{"compound": "RhMnCaP2 (1 0 0)", "space_group": "I-4m2", "system": "7.9 Å film", "method": "MS-B86bl", "density of states within about 0.2 eV of the Fermi level [states/eV per atom]": 0.499, "spin polarisation near the Fermi level [%]": -24.96, "largest spin moment on one atom [μB]": 2.879}
{"compound": "Nb2Te", "space_group": "P4/nmm", "system": "sheet, 2 layers", "method": "rVV10", "density of states within about 0.2 eV of the Fermi level [states/eV per atom]": 0.771}